r²SCAN run on Ta-adsorbed fcc Cu(100), 1 Ta atom per simulation cell, surface area per cell: 102 Å² finished: mean Cu-Ta bond length at the interface with the substrate, added-atom bonds only = 2.60 Å